First-principles data

| crystal | space group | case | functional | remark | result |
|---|---|---|---|---|---|
| AsGaS4 | I-4 | - | r2SCAN meta-GGA | without LO-TO splitting | highest Γ-point phonon frequency 411 cm-1 |
| HgNa | Pmma | at 4 GPa, started as Pmma | LAK | - | D(E) averaged from about 0.4 eV below to about 0.4 eV above E_F 0.340 states/eV per atom |
| C2IrLa | P4_1 | - | r2SCAN meta-GGA | - | density 9.649 g/cm3; mean nearest-neighbor separation 1.907 Å; cell parameter a 4.001 Å; lattice parameter c 15.27 Å; mean bond length between the Ir site and its 4 nearest neighbours 2.101 Å |
| SrTl2MoWO8 | R3m | - | r2SCAN meta-GGA | - | m_h* (harmonic average over directions) 1.195 m_0 |
| Ca3O6W | Fm-3m | - | DFT (PBEsol) | doubtful | m_h* (harmonic average over directions) 1.481 m_0 |
| C16H12S2 | P2_1 | - | SCC-DFTB+LJ (tight binding) | doubtful | CBM effective mass 8.26 m_0 |
| Co6CuTi5 | Immm | +3% uniaxial strain along [001] | EAM (force field) | doubtful: it relaxed to a cell whose proportions differ from the given one's by over 8% | strain-induced change in total energy 1.654 meV per atom; uniaxial normal stress (compression negative) 0.914 GPa |
| InS3Sc | P2/m | - | DFT (PBEsol) | - | CBM effective mass 0.34 m_0 |